Calculations on La at the Sr position in tetragonal Pd2SrAs2 (I4/mmm, No. 139) (1 out of 5) with GGA-PBE yield a mean density of states in a window of roughly ±0.4 eV centred on E_F of 0.417 states/eV per atom.
Calculations on monoclinic TiGe3O8 (P2, No. 3) with rigid-ion Morse (force field) yield an alloy formation enthalpy from the Pbcn parent compounds GeO2 and TiO2 of 6.103 meV/atom.
With mBJ, we obtain for Ga at the Sn position (site 4 of 7) in monoclinic Sn9Si7 (Cm, No. 8) (x_Ga = 11.1%) a calculated largest spacing between adjacent energy levels near the Fermi level of 0.271 eV and a calculated gap between the highest occupied and lowest unoccupied levels of 0.000 eV.
With GGA-PBEsol, we obtain for As substituting for Ge in Ti2SiGe (P-6m2) (12.5% As) a lattice parameter a of 3.484 Å, a lattice parameter c of 6.434 Å, an average bond length at the dopant site (6 nearest neighbors) of 2.572 Å and a volumetric strain based on volume per atom of -0.048 %.